{"compound": "Ti6TaPd9", "space_group": "Fmmm", "system": "metal: Li", "method": "r2SCAN", "reduction limit against Li [V]": 0.20, "capacity for Li of the first step of reduction [mAh/g]": 15}